crystal  system  method  remark  result
a-InGaZnO (In:Ga:Zn = 2:3:1)  O atom (bonded to 1 In, 1 Ga and 1 Zn; 2.79 Å from the defect) at an O vacancy holding two H (charge 0; as two H on metals; the missing O was bonded to 1 In and 2 Ga; nearest metals Ga at 2.0 Å, In at 2.1 Å, Ga at 2.5 Å, In at 3.0 Å and Ga at 3.4 Å)  LAK on r2SCAN geometries  such values missed their lab check; a learned potential made the glass  quadrupole coupling C_Q of ¹⁷O 4.63 MHz
a-InGaZnO (In:Ga:Zn = 1:3:6)  O atom (bonded to 1 Ga and 3 Zn at 1.87 to 2.11 Å), quenched sample no. 7, free of defects  r2SCAN  such values missed their lab check; a learned potential made the glass  quadrupole coupling C_Q of ¹⁷O 2.70 MHz; field-gradient asymmetry η 0.75
amorphous Ga-Zn oxide (Ga:Zn = 1:1)  O atom (bonded to 2 Ga and 1 Zn; 3.49 Å from the defect) at interstitial H (charge -1; as H on metal; nearest metals Zn at 1.7 Å, Zn at 1.8 Å, Ga at 3.0 Å, Ga at 3.1 Å and Ga at 3.1 Å)  r2SCAN  such values missed their lab check; a learned potential made the glass; usually not the lowest form at this charge  quadrupole coupling C_Q of ¹⁷O 5.30 MHz; field-gradient asymmetry η 0.40
non-crystalline In-Ga oxide of metal composition In:Ga = 1:5  O atom (bonded to 2 In and 2 Ga; 2.94 Å from the defect) at interstitial H (charge -1; as a hydroxyl; nearest metals Ga at 2.3 Å, Ga at 2.7 Å, Ga at 2.7 Å, Ga at 2.7 Å and In at 2.8 Å)  HSE06 on r2SCAN geometries  such values missed their lab check; a learned potential made the glass; metals trap two of the electrons, and in HSE06 such forms are almost never as stable as charge +1; includes a lasting rearrangement of the glass  quadrupole coupling C_Q of ¹⁷O 1.25 MHz
amorphous Ga-Zn oxide (Ga:Zn = 1:2)  O atom (bonded to 3 Ga; 2.05 Å from the defect) at an O vacancy with one H 2.8 Å away (charge -1; as H on metal; the missing O was bonded to 3 Ga; the metals nearest to the vacant site are Ga at 1.5 Å, Ga at 1.6 Å, Ga at 2.5 Å, Zn at 3.3 Å and Zn at 3.7 Å)  LAK on r2SCAN geometries  such values missed their lab check; a learned potential made the glass; metals trap two of the electrons, and in HSE06 such forms are almost never as stable as charge +1  quadrupole coupling C_Q of ¹⁷O 5.28 MHz
amorphous Ga2O3 (a-Ga2O3)  O atom (bonded to 3 Ga; 3.08 Å from the defect) at an O vacancy (charge +2; the missing O was bonded to 3 Ga; nearest metals Ga at 1.9 Å, Ga at 1.9 Å, Ga at 2.0 Å, Ga at 3.1 Å and Ga at 3.2 Å)  LAK on r2SCAN geometries  such values missed their lab check; a learned potential made the glass  quadrupole coupling C_Q of ¹⁷O 4.24 MHz
non-crystalline Ga-Zn oxide of metal composition Ga:Zn = 5:1  O atom (bonded to 3 Ga; 3.58 Å from the defect) at an O vacancy holding one H (charge -1; as H on metal; the missing O was bonded to 3 Ga; nearest metals Ga at 1.6 Å, Ga at 1.7 Å, Ga at 2.2 Å, Ga at 3.2 Å and Ga at 3.3 Å)  LAK on r2SCAN geometries  such values missed their lab check; a learned potential made the glass; metals trap two of the electrons  quadrupole coupling C_Q of ¹⁷O -4.46 MHz
amorphous In-Ga oxide (In:Ga = 1:2)  O atom (bonded to 2 In and 1 Ga; 3.04 Å from the defect) at an O vacancy holding two H (charge +2; as one H on metal and a hydroxyl; the missing O was bonded to 2 In and 1 Ga; nearest metals Ga at 1.9 Å, In at 2.7 Å, Ga at 3.0 Å, Ga at 3.2 Å and In at 3.4 Å)  HSE06 on r2SCAN geometries  such values missed their lab check; a learned potential made the glass  quadrupole coupling C_Q of ¹⁷O 6.17 MHz
a-InGaZnO (In:Ga:Zn = 1:3:2)  O atom (bonded to 1 In, 1 Ga and 1 Zn; 3.77 Å from the defect) at an O vacancy with one H 2.5 Å away (charge -1; as H on metal; the missing O was bonded to 2 In, 1 Ga and 1 Zn; the metals nearest to the vacant site are In at 1.8 Å, In at 1.9 Å, Ga at 2.3 Å, Zn at 2.5 Å and Zn at 3.7 Å)  HSE06 on r2SCAN geometries  such values missed their lab check; a learned potential made the glass; metals trap two of the electrons, and in HSE06 such forms are almost never as stable as charge +1  quadrupole coupling C_Q of ¹⁷O 5.57 MHz
non-crystalline In-Zn oxide of metal composition In:Zn = 1:3  O atom (bonded to 1 In and 3 Zn; 2.62 Å from the defect) at an O vacancy with one H 2.1 Å away (charge -1; as H on metal; the missing O was bonded to 2 In and 2 Zn; the metals nearest to the vacant site are Zn at 1.7 Å, In at 2.0 Å, Zn at 2.3 Å, In at 2.6 Å and Zn at 2.6 Å)  r2SCAN  such values missed their lab check; a learned potential made the glass; it may ionize in a larger cell; metals trap two of the electrons, and in HSE06 such forms are almost never as stable as charge +1  quadrupole coupling C_Q of ¹⁷O -1.43 MHz; field-gradient asymmetry η 0.47
non-crystalline In-Zn oxide of metal composition In:Zn = 1:5  O atom (bonded to 1 In and 3 Zn; 3.91 Å from the defect) at interstitial H (charge +1; as a hydroxyl; nearest metals Zn at 2.3 Å, Zn at 2.4 Å, Zn at 2.6 Å, Zn at 2.7 Å and Zn at 2.8 Å)  r2SCAN  such values missed their lab check; a learned potential made the glass; includes a lasting rearrangement of the glass  quadrupole coupling C_Q of ¹⁷O -3.05 MHz; field-gradient asymmetry η 0.86
non-crystalline In-Ga oxide of metal composition In:Ga = 1:1  O atom (bonded to 2 In and 2 Ga at 1.87 to 2.47 Å), quenched sample no. 8, free of defects  r2SCAN  such values missed their lab check; a learned potential made the glass  quadrupole coupling C_Q of ¹⁷O -3.43 MHz; field-gradient asymmetry η 0.71